Simulation summary

At the r2SCAN+U level, MoO4P [Cmcm, no. 63] (temperature: 300) (remark: without scattering by spins) shows a largest principal value of the r2SCAN+U BTE lattice thermal conductivity tensor at room temperature of 31.94 W/mK, a directionally averaged isotopically pure lattice thermal conductivity κ_lat at room temperature from the Boltzmann transport equation with r²SCAN+U of 26.38 W/mK, a r2SCAN+U phonon thermal conductivity in the a direction at room temperature from Boltzmann transport theory of 31.94 W/mK, a lattice thermal conductivity along the b axis at room temperature (BTE, r2SCAN+U) of 19.54 W/mK and a c-axis lattice thermal conductivity at room temperature from the Boltzmann transport equation with r2SCAN+U of 24.92 W/mK.
At the r2SCAN+U level, RbNiO2 [C2/m] (temperature: 300) (remark: without scattering by spins) shows a largest principal value of the r2SCAN+U BTE lattice thermal conductivity tensor at room temperature of 12.35 W/mK, a directionally averaged isotopically pure lattice thermal conductivity κ_lat at room temperature from the Boltzmann transport equation with r²SCAN+U of 5.40 W/mK, a r2SCAN+U phonon thermal conductivity in the a direction at room temperature from Boltzmann transport theory of 2.15 W/mK, a lattice thermal conductivity along the b axis at room temperature (BTE, r2SCAN+U) of 1.30 W/mK and a c-axis lattice thermal conductivity at room temperature from the Boltzmann transport equation with r2SCAN+U of 12.35 W/mK.